## bare molybdenum(110), MoCl5 adsorbed, lateral cell area: 1.12 nm²
RPBE//r2SCAN+rVV10 results
remark: not checked against measurements; a lower, reacted state exists; its electronic state is in doubt
energy of molecular adsorption, with negative values meaning bound: -4.22 eV

## amorphous HfO2 with 6.7 OH/nm², MoO2Cl2 adsorbed on a full inhibitor layer of acetylacetone (enol) (bound by Hacac + OH* → C5H7O2* + H2O; 3.3 per nm²), less one molecule per cell,, lateral cell area: 1.19 nm²
r2SCAN+rVV10 results
remark: not checked against measurements; includes a rearrangement of the surface; one patch of a glass that a learned potential made
energy of molecular adsorption, with negative values meaning bound: -1.27 eV

## native oxide of molybdenum, modeled as amorphous MoO3 with 4.1 OH per nm², HfCl4 adsorbed on a full inhibitor layer of aniline (bound by aniline + OH* → C6H6N* + H2O; 2.7 per nm²), lateral cell area: 1.46 nm²
rev-vdW-DF2//r2SCAN+rVV10 results
remark: not checked against measurements; one patch of a glass that a learned potential made
energy of molecular adsorption, with negative values meaning bound: -1.03 eV

## bare WC(0001), ending in W, HfCl4 adsorbed, lateral cell area: 0.88 nm²
rev-vdW-DF2//r2SCAN+rVV10 results
remark: not checked against measurements; a lower, reacted state exists; the adsorbed molecule has a nearly broken bond
energy of molecular adsorption, with negative values meaning bound: -2.40 eV

## amorphous SiO2 with 4.1 OH per nm², MoCl5 adsorbed on a full inhibitor layer of 1,3-dimethylimidazol-2-ylidene (bound by IMe + H* → C5H9N2*; 0.7 per nm²), 1.45 nm² cell
optB88-vdW//r2SCAN+rVV10 results
remark: not checked against measurements; includes a rearrangement of the surface; one patch of a glass that a learned potential made; the slab has a lower form
energy of molecular adsorption, with negative values meaning bound: -2.14 eV

## amorphous Al2O3 with 7.2 OH per nm², Mo(CO)6 adsorbed on a full inhibitor layer of 1-octanethiol (bound by OctSH + OH* → C8H17S* + H2O; 4.5 per nm²), 1.11 nm² cell
r2SCAN+rVV10 results
remark: not checked against measurements; one patch of a glass that a learned potential made; the slab has a lower form
energy of molecular adsorption, with negative values meaning bound: -0.45 eV

## clean TiN (100) facet, Mo(C6H6)2 adsorbed on a full inhibitor layer of acetic acid (bound by AcOH → C2H3O2* + ½ H2; 5.6 per nm²), less one molecule per cell,, lateral cell area: 1.78 nm²
r2SCAN+rVV10 results
remark: not checked against measurements; a structure isn't fully relaxed
energy of molecular adsorption, with negative values meaning bound: -1.08 eV

## amorphous TiO2 with 4.1 OH/nm², bis(ethylcyclopentadienyl)ruthenium adsorbed on a full inhibitor layer of aniline (bound by aniline + OH* → C6H6N* + H2O; 2.7 per nm²), lateral cell area: 1.46 nm²
rev-vdW-DF2//r2SCAN+rVV10 results
remark: not checked against measurements; one patch of a glass that a learned potential made
energy of molecular adsorption, with negative values meaning bound: -1.02 eV